## Bi2SO5 in P1, under 5 GPa
r2SCAN meta-GGA results
directionally averaged hole effective mass (harmonic mean): 1.521 m0

## In3Sc2N5 in C2/m, +3% uniaxial strain along [001]
AK13 results
directionally averaged hole effective mass (harmonic mean): 0.539 m0

## RbMg4Sb3 in P4/mmm, -0.5% uniaxial strain along [001]
mTASK results
directionally averaged hole effective mass (harmonic mean): 0.586 m0

## C7H6As2 in P2_1
r²SCAN+rVV10 results
remark: doubtful
directionally averaged hole effective mass (harmonic mean): 2.745 m0

## C4MnNSe5 in C2/c
r²SCAN+D3(BJ) results
directionally averaged hole effective mass (harmonic mean): 2.345 m0

## CaAl2S4 in I4/m
mBEEF results
remark: doubtful
directionally averaged hole effective mass (harmonic mean): 1.428 m0

## Hg3BeS4 in Amm2
r2SCAN meta-GGA results
directionally averaged hole effective mass (harmonic mean): 0.215 m0

## K3AlF6 in R-3
r2SCAN meta-GGA results
remark: doubtful
directionally averaged hole effective mass (harmonic mean): 7.928 m0